Computed values

A surface Hf atom (bonded to 6 O, and to N of the adsorbate; 3.0 Å below the adsorbate-free surface's top heavy atom) beside the adsorbed product of the step O-H* + Hf(NMe2)4 → O-Hf(NMe2)3* + HNMe2 on a-HfO2 with OH coverage of 6.7 nm⁻² (at a coverage of 0.84/nm²) was studied in r2SCAN on r2SCAN+rVV10 geometries (remark: one small patch, and a learned potential made the glass; the product may have lower forms), where its net Bader charge of the hafnium atom in the ground state equals 2.66 e and its Bader charge on core-ionised Hf, counting the hole's positive charge equals 2.78 e.
A Hf atom (in C11H24HfN3, which has no bond to the surface; bonded to 3 N and 5 C) of reacted HfCp(NMe2)3 (turned into C11H24HfN3 (with H from the slab, with no bond to the surface)) on Ru(0001) with 1 ML of H in fcc sites (at a coverage of 0.99/nm²) was studied in r2SCAN on r2SCAN+rVV10 geometries (remark: other products may be lower; the hole is probably overscreened in this small cell; a charge-transfer final state, so the main line may lie higher), where its Bader charge on core-ionised Hf, counting the hole's positive charge equals 2.06 e and its increase in the adsorbate's Bader electron population with the core hole (an overestimate of the charge transfer) equals 0.85.
A Hf atom (bonded to 4 Br) of gaseous hafnium tetrabromide (HfBr4) (one molecule in free space) was studied in r2SCAN on r2SCAN+rVV10 geometries, where its net Bader charge of the hafnium atom in the ground state equals 2.15 e and its Bader charge on core-ionised Hf, counting the hole's positive charge equals 2.04 e.
The Al_Zr-V_O associate in HZO (space group Pc, no. 7) (polar orthorhombic phase, Hf and Zr in alternate (001) planes, charge +1, on the O site with 2 Zr at 2.04 to 2.16 Å and 1 Hf at 2.13 Å, atom: Hf with 6 O at 2.01 to 2.15 Å, 2.3 Å from the defect) was studied in r2SCAN, where its net Bader charge on Hf in the ground state equals 2.62 e and its Δq_Bader(Hf) relative to the pristine bulk equals -0.04 e.
Within r2SCAN, a Hf atom (bonded to 7 O at 2.06 to 2.33 Å; 5.4 Å into the orthorhombic Hf0.5Zr0.5O2 from the electrode's outer plane that the polarization points towards) in a stack of metal–insulator–metal stack of o-Hf0.5Zr0.5O2 and two W(001) contacts, enriched in oxygen by 6.0 atoms per nm² (remark: one small model of the interface; the stack has a lower, rebuilt form) is found to have a ground-state net Bader charge on the hafnium atom of 2.73 e.
Within r2SCAN, a Hf atom (bonded to 5 O at 2.05 to 2.32 Å, 1 Al at 2.76 Å and 1 Ti at 2.84 Å; 1.8 Å into the amorphous HfO2 from the electrode's outer plane) in a stack of metal-insulator-metal stack (amorphous HfO2, Ti3AlC(001) electrodes) (remark: one small model of the interface; the stack's own moments are left out) is found to have a ground-state net Bader charge on the hafnium atom of 1.78 e and an electron gain Δn at the core-hole site (bands within ~1 eV of EF) of 0.63.
A Hf atom (in C7H12HfN; bonded to H, N and 5 C, and to O of the surface) of the adsorbed product of the step O-Hf(C5H5)(NMe2)2* + H2 → O-HfH(C5H5)(NMe2)* + HNMe2 (earlier: HfCp(NMe2)3 binds at O-H and loses NMe2 as HNMe2) on α-cristobalite SiO2(101) with 4.9 Q³ silanols/nm² (at a coverage of 0.61/nm²) was studied in r2SCAN on r2SCAN+rVV10 geometries (remark: the product may have lower forms), where its net Bader charge of the hafnium atom in the ground state equals 2.27 e, its Bader charge on core-ionised Hf, counting the hole's positive charge equals 2.22 e and its increase in the adsorbate's Bader electron population with the core hole (an overestimate of the charge transfer) equals 0.22.
Within r2SCAN on r2SCAN+rVV10 geometries, a Hf atom (in Br3Hf; bonded to 3 Br, and to 2 N of the surface) of reacted HfBr4 (split into Br3Hf (on N) and Br (on Si)) on amorphous Si3N4 with NH2 and NH surface densities of 4.3 and 4.3 nm⁻², respectively (at a coverage of 0.86/nm²) (remark: one small patch, and a learned potential made the glass; the surface is metastable, as it has a lower form; other products may be lower; less sure, as electrons probably drifted into a level that the hole pulls down) is found to have a Bader charge on core-ionised Hf, counting the hole's positive charge of 2.21 e and an increase in the adsorbate's Bader electron population with the core hole (an overestimate of the charge transfer) of 0.42.
A Hf atom (in Cl3Hf; bonded to 3 Cl, and to 3 S of the surface) of the adsorbed product of the step S-H* + HfCl4 → S-HfCl3* + HCl on zinc-blende ZnS(110), with one H2S for each top Zn, a third of them split into SH and H (at a coverage of 0.82/nm²) was studied in r2SCAN on r2SCAN+rVV10 geometries (remark: the surface is metastable, as it has a lower form; the product may have lower forms), where its net Bader charge of the hafnium atom in the ground state equals 2.33 e.
Within r2SCAN on r2SCAN+rVV10 geometries, a Hf atom (in C3H9HfO3; bonded to 3 O, and to 3 O of the surface) of the adsorbed product of the step O-H* + Hf(OMe)4 → O-Hf(OMe)3* + MeOH on hydroxylated α-Al2O3(0001), with 15.3 bridging OH per nm² (coverage 0.73 per nm²) (remark: the product may have lower forms) is found to have a net Bader charge of the hafnium atom in the ground state of 2.64 e, a Bader charge on core-ionised Hf, counting the hole's positive charge of 2.78 e and an increase in the adsorbate's Bader electron population with the core hole (an overestimate of the charge transfer) of 0.34.
one Hf atom on free-standing monolayer 1H-MoS2 with O in place of one S of the upper face (where it lands from above) was studied in r2SCAN+rVV10, where its QB(Hf) equals 1.72 e, its Hirshfeld moment on Hf equals 0.48 μB, its total magnetization equals 2 μB, its shortest Hf–O interatomic distance equals 1.88 Å, its shortest Hf–S interatomic distance equals 2.48 Å and its shortest Hf–Mo interatomic distance equals 2.65 Å.
A Hf atom (in C6H16HfN2; bonded to 2 N, and to 2 O of the surface) of the adsorbed product of the step O-H* + O-Hf(NEtMe)3* → (O)2Hf(NEtMe)2* + HNEtMe (earlier: Hf(NEtMe)4 binds at O-H and loses NEtMe as HNEtMe) on Si(100)-(2×1) with every dimer capped by one OH and one H, the OH groups aligned on one side of the row (at a coverage of 0.85/nm²) was studied in r2SCAN on r2SCAN+rVV10 geometries (remark: the product may have lower forms), where its net Bader charge of the hafnium atom in the ground state equals 2.42 e.
A Hf atom (bonded to 3 N and 2 C, and to 2 Si of the surface) of intact adsorbed HfCp(NMe2)3 on clean C54 TiSi2(001) surface (at a coverage of 0.64/nm²) was studied in r2SCAN on r2SCAN+rVV10 geometries (remark: the thin slab distorts; the surface is metastable, as it has a lower form; partly dissociated, with a bond stretched by over 18%), where its net Bader charge of the hafnium atom in the ground state equals 2.15 e, its Bader charge on core-ionised Hf, counting the hole's positive charge equals 1.81 e and its increase in the adsorbate's Bader electron population with the core hole (an overestimate of the charge transfer) equals 1.10.
Within r2SCAN, Hf_W in a-WN (averaged over sites) (remark: a learned potential made the glass) is found to have a QB(Hf) of 2.04 e, a QTAIM atomic volume of Hf of 11.6 Å^3, a magnetic moment of the hafnium atom, m(Hf) of 0.0 μB and a distance from Hf to its nearest neighbor of 2.10 Å.
Within r2SCAN on r2SCAN+rVV10 geometries, a Hf atom (in C7H12HfNO; bonded to O, N and 5 C, and to 2 O of the surface) of the adsorbed product of the step O-Hf(C5H5)(NMe2)2* + H2O → O-Hf(C5H5)(NMe2)(OH)* + HNMe2 (earlier: HfCp(NMe2)3 binds at O-H and loses NMe2 as HNMe2) on surface-hydroxylated m-ZrO2(-111) (4.5 OH_br/nm²) (at a coverage of 0.75/nm²) (remark: the product may have lower forms) is found to have a net Bader charge of the hafnium atom in the ground state of 2.40 e, a Bader charge on core-ionised Hf, counting the hole's positive charge of 2.41 e and an increase in the adsorbate's Bader electron population with the core hole (an overestimate of the charge transfer) of 0.38.
A Hf atom (bonded to 7 O at 2.04 to 2.42 Å; 3.6 Å into the amorphous HfO2 from the electrode's outer plane) in a stack of a-HfO2 and a-SiO2 between two TiN(001) electrodes (+1.7 O/nm²) was studied in r2SCAN (remark: one small model of the interface), where its ground-state net Bader charge on the hafnium atom equals 2.70 e.